LuAgTe2 [No. 113] / r2SCAN+rVV10 / electrons per atom (filled shells, Ag 4d): 9.9 / band centre from the valence band top (filled shells, Ag 4d): -4.25 eV / electrons per atom (filled shells, Lu 5d): 2.0 / electrons per atom (filled shells, Lu 4f): 14 / band centre from the valence band top (filled shells, Lu 4f): -5.57 eV / electrons per atom (filled shells, Te 5s): 1.7
La5Cu2Ge [No. 140] / DFT (r2SCAN) / states at the Fermi level: 0.99 per eV per atom
NiCoPdS4 [No. 74] / DFT (r2SCAN) / nearest neighbours (Co–S): 2.25 Å / nearest neighbours (Ni–S): 2.28 Å / nearest neighbours (Pd–S): 2.31 Å
CuBeF5 [C2/c] / DFT (r2SCAN) / energy above hull: 30 meV/atom / cohesive energy: 4.15 eV/atom / density: 3.58 g/cm³
KNaSb2O4 [No. 5] / DFT (r2SCAN) / volume: 18.2 Å³/atom
SrMgGa2Al [I-4m2] / DFT (r2SCAN) / electrons per atom (filled shells, Ga 4s): 1.2 / band centre from the Fermi level (filled shells, Ga 4s): -6.65 eV / electrons per atom (filled shells, Ga 4p): 2.9 / band centre from the Fermi level (filled shells, Ga 4p): -2.37 eV / electrons per atom (filled shells, Al 3p): 2.4 / band centre from the Fermi level (filled shells, Al 3p): -3.16 eV
Na2Rh2SnO6 [C2/m] / DFT (r2SCAN) / r2SCAN gap without the coupling: 2.09 eV
Rb2CrU3O12 [R-3m] / hybrid DFT (HSE06) / computed band gap: 2.08 eV
Sb4PTe7 [No. 164] / r2SCAN+rVV10 / states at the Fermi level per eV per atom of its element (Sb 5s): 0.028 / states at the Fermi level per eV per atom of its element (Sb 5p): 0.30 / states at the Fermi level per eV per atom of its element (P 3p): 0.94 / states at the Fermi level per eV per atom of its element (Te 5s): 0.024 / states at the Fermi level per eV per atom of its element (Te 5p): 0.22
CsCu(SO4)2 [P-1] / DFT (r2SCAN) / electron mass (at 10° from a): 12 m_e
LaCuZnAl2 [No. 44] / DFT (r2SCAN) / electrons per atom (filled shells, La 5d): 2.4 / band centre from the Fermi level (filled shells, La 5d): -1.95 eV / electrons per atom (filled shells, La 4f): 0.1 / band centre from the Fermi level (filled shells, La 4f): -1.56 eV / electrons per atom (filled shells, Cu 3d): 9.7 / band centre from the Fermi level (filled shells, Cu 3d): -3.21 eV
IrPd2Zn8 [No. 71] / DFT (r2SCAN) / width of hyperbolic range: 0.00 eV / mean interband ε2 from 800 to 2500 nm: 29
half-Heusler YPdSb [F-43m] / r2SCAN with spin–orbit coupling / valence split off energy: 0.29 eV / valence spin splitting: 0.00 meV / conduction spin splitting: 8 meV / conduction spin splitting coefficient α: 0.19 eV Å
La2Au4Sn3Ge [P-4m2] / DFT (r2SCAN) / plasma frequency: 4.07 eV / rms Fermi velocity: 6.40 ×10⁵ m/s / resistivity times mean free path: 20.8 ×10⁻¹⁶ Ω m² / lowest plasma frequency: 3.16 eV / highest plasma frequency: 4.45 eV / resistivity times mean free path along best axis: 17.7 ×10⁻¹⁶ Ω m²
Rh4Ge3Sb [No. 6] / DFT (r2SCAN) / mean Bader basin volume (Rh): 16.9 Å³ / mean Bader basin volume (Ge): 14.3 Å³ / mean Bader basin volume (Sb): 17.9 Å³
HfRuP [No. 189] / DFT (r2SCAN) / mean interband ε2 from 800 to 2500 nm: 28
MnRu3 [No. 194] / r2SCAN with spin–orbit coupling / magnetic anisotropy constant: -0.54 MJ/m³ / magnetic anisotropy energy: -0.18 meV per magnetic atom / spin magnetisation: 0.25 T
NaPtAlO4 [No. 74] / DFT (r2SCAN) / electron density of states mass: 2.9 m_e / effective density of conduction states at 300 K: 1.2e+20 per cm³ / distance to the next conduction band: 0.04 eV / hole mass: 7.8 m_e / hole density of states mass: 22 m_e / effective density of valence states at 300 K: 2.5e+21 per cm³
Hf2WSi2 [No. 127] / DFT (r2SCAN) / mean interband ε2 from 800 to 2500 nm: 36
HgCd2F6 [No. 136] / DFT (r2SCAN) / energy above hull: 51 meV/atom / cohesive energy: 3.03 eV/atom / density: 6.33 g/cm³ / formation energy with spin-orbit coupling: -2.141 eV/atom
NaAgInBr6 [P312] / r2SCAN+rVV10 / formation energy: -0.90 eV/atom
La2ScZrPt2 [No. 72] / DFT (r2SCAN) / quadrupole coupling size (Sc): 11.5 MHz / highest NQR line (Sc): 2.46 MHz / field gradient Vzz (Zr): 4.84 ×10²¹ V/m² / field gradient's asymmetry (Zr): 0.10 / quadrupole coupling size (Zr): 20.6 MHz / highest NQR line (Zr): 6.17 MHz
Co7Zn [No. 225] / DFT (r2SCAN) / plasma frequency: 5.13 eV / rms Fermi velocity: 3.44 ×10⁵ m/s / resistivity times mean free path: 10.5 ×10⁻¹⁶ Ω m² / spin polarisation of current: 65 %
Er2Ti3Si4 [No. 92] / DFT (r2SCAN) / absorption of a small sphere in water (400 to 700 nm): 15 μm²/μm³ / absorption of a small sphere in water (700 to 1350 nm): 6.3 μm²/μm³